1. MgGeP2 in I-42d, (110) surface, 8.2 Å film: SCAN EA 4.4 eV
2. PdZnAl4 in I422: PBE (remark: without LO-TO splitting) highest optical phonon frequency at Γ 309 cm-1
3. Zn3STe2 in I-4m2: LDA directionally averaged hole effective mass (harmonic mean) 0.209 mₑ
4. InGa2N3 in P63mc, neutral In vacancy, 36-atom cell: r2SCAN total spin magnetic moment of the cell 3 μ_B, largest local spin magnetic moment μ_spin 0.529 μ_B
5. titanium platinum silicide TiPtSi in Pnma, #62, (010)-oriented surface, 9.4 Å film: PW91 (remark: doubtful: it includes the strain energy of another functional's geometry) surface energy per unit area 2.2 J m-2
6. SnGe3O4, freestanding sheet: r2SCAN (remark: doubtful) valence band maximum below the vacuum level 5.7 eV
7. WMoS2Se2 in P-6m2, #187, Re_Mo defect, 1 in 4: PBE+D3(BJ) substitutional energy 1.8 eV
8. SnSi2C3 in Cmc21: SevenNet-l3i5 (machine-learned potential) V/N 12 Å³ per atom
9. Pb3SSe2 (010) in Immm, #71, 9.1 Å film: PBE0@PBE theoretical Eg (direct) 2.041 eV
10. Pb2SeS, freestanding sheet: optB88-vdW EA 3.1 eV
11. BeCl2 in P-3m1, sheet, 1 layer: HSE06@PBE valence band maximum below the vacuum level 8.5 eV
12. Pb3Ge2Si in P3m1, neutral Ge-on-Pb antisite (next to 1 Ge and 3 Si), 24-atom cell, from the pure elements: PET-OMAD-S (machine-learned potential) defect formation energy -0.3 eV
13. Ta3CN2 (010) in Amm2, #38, 9.0 Å film: PBEsol work function Φ 4.7 eV
14. magnesium zinc cadmium oxide MgZnCd2O4 in Amm2, #38: PBE directionally averaged hole effective mass (harmonic mean) 0.305 mₑ
15. scandium indium aluminum nitride ScInAlN3 in P3m1, #156, (11-20)-oriented surface, 9.4 Å film: SevenNet-0 (machine-learned potential) surface energy per unit area 1.3 J m-2
16. lithium vanadium aluminum oxide Li2VAlO4 in Pmmn, #59, neutral vanadium-on-Li antisite defect, 32-atom cell: PBEsol average outward displacement of the defect's nearest neighbors 0.006 Å, max. displacement of host atoms 0.139 Å
17. K2MoO4 in P-1: HSE06@PBE theoretical widest gap in the density of states around EF 6.141 eV, theoretical HOMO-LUMO gap 6.141 eV
18. HfZr2CN2 in Immm, #71: vdW-DF-cx theoretical electronic band gap 0.0 eV
19. chalcopyrite CuGaSe2, Cd_Ga defect, 1 in 8: LDA lattice parameter along the a axis 5.520 Å, lattice constant c 11.12 Å, ⟨d⟩ from the doped site to its 4 NNs 2.558 Å, relative variation of the volume per atom 0.970 %
20. YGa2 intermetallic, slab cut parallel to the (11-20) plane, about 13 Å thick, with Li for the outermost Ga: WC work function Φ 3.6 eV
21. zirconium platinum germanide ZrPtGe2 in Pmn21, #31, (100)-oriented surface, 4.1 Å film: PBEsol surface energy per unit area 1.3 J m-2
22. C in R-3m, #166, Sb_C defect, under +0.5% of biaxial strain in the (111) plane, 1 in 32: PBEsol lattice parameter along the a axis 2.528 Å, lattice constant c 6.434 Å, ⟨d⟩ from the doped site to its 4 NNs 1.911 Å, relative variation of the volume per atom 4.597 %
23. K2PbSiTe4 (010) in C2/m, #12, 10.5 Å film: WC D(E) averaged from about 0.2 eV below to about 0.2 eV above EF 0.354 states/eV per atom
24. hafnium tin platinum selenide HfSnPtSe6 in P3m1, #156, Sn_Se^{0} defect (site 5 of 6), 36-atom cell: HSE06 (remark: doubtful: the step to a band edge, which was taken from another method's bands, may not hold here) theoretical HOMO-LUMO gap 0.000 eV
25. α-Si3N4 in P31c, #159, S_N defect (site 2 of 4), 1 in 16: PBE+D3 (remark: doubtful: the moment doesn't fit the electron count, so bands are partly filled on this k-mesh) total spin magnetic moment of the cell 0.888 μ_B, largest local spin magnetic moment μ_spin 0.037 μ_B
26. hexagonal Na3P in P63/mmc, Si substituting for P, 1 in 6: HSE06 theoretical widest gap in the density of states around EF 0.369 eV, theoretical HOMO-LUMO gap 0.000 eV, total spin magnetic moment of the cell 1 μ_B, largest local spin magnetic moment μ_spin 0.192 μ_B
27. mercury zinc telluride HgZn3Te4 in P3m1, #156, Te_Zn^{0} defect (site 1 of 3), 32-atom cell, from the pure elements: PET-OMat-S (machine-learned potential) defect formation energy 2.4 eV
28. Ti3AlC2 MAX phase, vanadium replacing Ti (3-fold site), 1 in 24: r2SCAN substitutional energy 0.4 eV
29. FePd in R-3m: PBEsol D(E) averaged from about 0.2 eV below to about 0.2 eV above EF 0.932 states/eV per atom, average Fermi velocity 3.657 10⁵ m/s, spin polarization ratio near the Fermi energy -69.77 %, largest local spin magnetic moment μ_spin 2.926 μ_B [lab value: FePd (P4/mmm): ordered moment 2.9 μB (for Fe, neutron diffraction)]
30. trigonal Te (10-11), 11.6 Å film: PBEsol (remark: doubtful) mean nearest-neighbour distance 2.798 Å, minimum interatomic distance 2.645 Å
31. AuTeI in P21/c, #14: r2SCAN theoretical electronic band gap 1.2 eV [lab value: optical gap 0.9 eV (approximate value, spectral reflectance)]
32. WIrO4 in Cmmm, (100) surface, 6.6 Å film: BLYP D(E) averaged from about 0.2 eV below to about 0.2 eV above EF 0.544 states/eV per atom